compound; symmetry; system; functional; εs (AMSET input); effective polar optical phonon energy ħω_po [meV]
HgIn4P4S; R3m; -; phonons at Γ and the response to a field (r²SCAN); 14.8; 20
In3AsSe3; Cm; -; phonons at Γ and the response to a field (r²SCAN+rVV10); 13.3; 14
Ag2CdSiTe4; I-4; temperature: 600, bands: hse06, carriers: electrons, doping: 19; phonons at Γ and the response to a field (r²SCAN+rVV10); 11.2; 18
ilmenite-type ZnSnO3; R-3; -; phonons at Γ and the response to a field (r²SCAN); 13.8; 64
chalcopyrite cadmium silicon diphosphide; -; -; phonons at Γ and the response to a field (r²SCAN+rVV10); 12.0; 40
CdGaSbS; Pmn2_1; temperature: 600, bands: hse06, carriers: holes, doping: 19; phonons at Γ and the response to a field (r²SCAN+rVV10); 12.4; 32
CdAlBiTe; R3m; temperature: 600, bands: hse06, carriers: electrons, doping: 19; phonons at Γ and the response to a field (r²SCAN+rVV10); 13.9; 23
SrTe2; I4/mcm; -; phonons at Γ and the response to a field (r²SCAN+rVV10); 12.0; 18
Sr3TaSb3O; Pnma; temperature: 600, carriers: holes, doping: 19; phonons at Γ and the response to a field (r²SCAN+rVV10); 12.9; 20
Cd2Zn2TeSe3; C2; -; phonons at Γ and the response to a field (r²SCAN+rVV10); 10.1; 26
Na2AuP; Cmcm; -; phonons at Γ and the response to a field (r²SCAN); 21.8; 23
Ca3Si2P4; P2_1/c; -; phonons at Γ and the response to a field (r²SCAN+rVV10); 14.4; 39
stannite-type CuZn2InSe4; -; temperature: 600, bands: hse06, carriers: holes, doping: 19; phonons at Γ and the response to a field (r²SCAN); 11.1; 27
K2ZrTe3; P2_1/c; -; phonons at Γ and the response to a field (r²SCAN+rVV10); 18.8; 14
Ca2BiScO6; P2_1/c; -; phonons at Γ and the response to a field (r²SCAN); 22.0; 63
alpha-cesium monoantimonide; P2_12_12_1; -; phonons at Γ and the response to a field (r²SCAN); 10.4; 8